DFT results

DFT-HSE06 gives Ru$_{Fe}$ in Fe$_2$PtPdSi$_2$ (space group P4mm) (1/8 substitution) (remark: doubtful: the cells may differ in a second way, such as a distortion that only some of them made, so their differences needn't come from the stated change) a mean density of states in a window of roughly ±0.4 eV centred on E$_F$ of 0.231 states/eV per atom, a spin polarisation in the vicinity of the Fermi level of -19.96 %, a total magnetic moment per cell of 18.27 μ_B and a highest spin moment of any atom of 2.995 μ_B. DFT-PBEsol predicts that Cs$_2$PtF$_4$Cl$_2$ (space group I4/mmm) has a calculated largest energy gap near the Fermi level of 1.985 eV and a calculated electronic gap between occupied and empty levels of 1.985 eV. PET-MAD-S 1.6 (machine-learned potential) gives Cl$_{S}$ (site 3 of 3) in Mg$_2$Pb$_2$S$_3$Se (space group Pm) (1/12 substitution) a substitutional energy of -0.13 eV. DFT-r2SCAN gives the (11$\bar{2}$0) Ru$_3$Pt$_2$Ni surface (space group P3m1) (6.8-Å-thick slab) a vacuum work function of 4.82 eV. DD-r²SCANH gives neutral V$_{Rb}$ (site 2 of 2) in Rb$_4$KI$_5$ (space group Immm) (30 atoms per supercell) (remark: doubtful: the k-mesh, or the interpolation on it, may be too coarse) a calculated largest energy gap near the Fermi level of 5.356 eV. rMS-RPBEl predicts that Ti$_2$Ge (space group I4/mcm) (remark: doubtful: it includes the strain energy of another functional's geometry) has an enthalpy of formation of -0.62 eV/atom. DFT-PBEsol predicts that Al4PAs3 (space group P3m1) has a calculated largest energy gap near the Fermi level of 1.572 eV and a calculated electronic gap between occupied and empty levels of 1.572 eV. r²SCAN+rVV10 predicts that the (110) surface of La2NiSn4 (space group Amm2) (8.0 Å film) has a mean density of states in a window of roughly ±0.2 eV centred on E$_F$ of 0.631 states/eV per atom. DFT-r2SCAN gives ZrVGe (space group I4/mmm) an enthalpy of formation of -0.74 eV/atom. HSE03 predicts that BaIr$_2$ (space group P4$_3$32) has a mean density of states in a window of roughly ±0.4 eV centred on E$_F$ of 0.538 states/eV per atom. DFT-r2SCAN gives Pd$_{Ir}$ in Y$_3$Ir$_2$RhZn$_3$ (space group P$\bar{6}$2m) (with 16.7% palladium) a unit cell dimension a of 7.117 angstrom, a c-axis lattice parameter of 3.887 angstrom, an average nearest-neighbor distance at the 9-coordinate dopant site of 2.886 angstrom and a ΔV$_{atom}$/V$_{atom}$ of 0.472 %. DFT-HSE06 gives Cs$_4$Rb$_4$ZnHgBi$_4$ (space group C2/m) a mass per unit volume of 4.252 g/cm^3, an average nearest-neighbor distance of 3.379 angstrom, a unit cell dimension a of 21.55 angstrom, a unit-cell edge length b of 6.478 angstrom, a c-axis lattice parameter of 11.23 angstrom and an angle between the a and c axes of the conventional cell of 100.1 degrees. DFT (LDA) gives Ir (space group R$\bar{3}$m) a mean density of states in a window of roughly ±0.2 eV centred on E$_F$ of 1.058 states/eV per atom and an avg. Fermi velocity v$_F$ of 5.426 10⁵ m/s. DFT-r2SCAN gives the (010) surface of Na4TlI5 (space group Immm) (6.6 Å film) an E$_{vac}$ − E$_{CBM}$ of 1.90 eV. DFT-r2SCAN gives the (110) Ti$_2$VSn surface (space group P4/mmm) (7.0-Å-thick slab) a calculated band gap E$_g$ of 0.00 eV. OFR2 predicts that Ba$_8$Au$_5$Ag (space group I$\bar{4}$) has a mean density of states in a window of roughly ±0.4 eV centred on E$_F$ of 0.816 states/eV per atom. SG4 gives the (110) surface of Pt4Au5 (space group I4/mmm) (6.0 Å film) (remark: doubtful: it includes the strain energy of another functional's geometry) a surface energy γ of 2.03 J m⁻². DFT-HSE06 predicts that the (100) surface of Ca2Pd3Sb2 (space group C2/m) (5.0 Å film) has a vacuum work function of 3.68 eV. PET-OMat-S (machine-learned potential) predicts that Pb$_5$SSe$_4$ (space group I4/m) has a stiffness matrix element C44 of 13.39 GPa, a polycrystalline Poisson's ratio ν (Hill average) of 0.282, an aggregate compressional wave velocity V$_P$ of 3.122 km s⁻¹, a polycrystalline shear wave velocity of 1.720 km s⁻¹ and a θ$_D$ from elastic constants of 184.9 K. r²SCAN+SOC gives MgPt$_5$Ga (space group P4/mmm) a mean density of states in a window of roughly ±0.4 eV centred on E$_F$ of 0.732 states/eV per atom. DFT-r2SCAN gives neutral V$_{F}$ (3-fold site) in K$_3$SiF$_7$ (space group P4/mbm) (44 atoms per supercell) a total magnetic moment per cell of 1 μ_B and a highest spin moment of any atom of 0.219 μ_B. DFT (LDA) predicts that S$_{O}$ (next to 1 Se and 2 V) in H$_2$VSeO$_5$ (space group P$\bar{1}$) (1/20 substitution) has a calculated largest energy gap near the Fermi level of 1.515 eV and a calculated electronic gap between occupied and empty levels of 0.466 eV. OFR2 predicts that CoNi3Cu3 (space group Imm2) has a magnetic moment of 0.41 μB per atom. r²SCAN+D3(BJ)-ATM gives V$_5$O$_{12}$ (space group P1) a calculated largest energy gap near the Fermi level of 1.524 eV and a calculated electronic gap between occupied and empty levels of 0.560 eV.